Computed values

| Compound | Symmetry | Functional | Remark | Enthalpy of mixing ΔH_mix from the Fmm2 end members MgCu2SiS2Se2 and MgCu2SiS2Te2 [meV/atom] |
|---|---|---|---|---|
| monoclinic MgCu2SiS2TeSe | #8 | LAK | doubtful: it includes the strain energy of another functional's geometry | 3.787 |